Simulation summary

According to optB86b-vdW, TaLi2N2F (Pmmn, #59) has a formation energy from the elements of -1.83 eV per atom.